DFT results

With PBEsol+D3(BJ), we obtain for RbCdSb (P63/mmc, no. 194) (remark: doubtful: it relaxed to a cell whose proportions differ from the given one's by over 8%) a mean electron effective mass of 0.03 m_e. Calculations on Ga2BNP2 (Cm, no. 8) with r2SCAN (remark: without LO-TO splitting) yield a highest zone-center phonon frequency of 885 cm-1. Calculations on Hf4SnS6Se4 (P3m1, no. 156) with r2SCAN+D3(BJ) yield a formation energy of -1.51 eV/atom. With r2SCAN, we obtain for BeAg2SnSe4 (I-4, no. 82) (remark: doubtful) a lattice thermal conductivity across the c axis at 300 K of 1.021 W/(m K).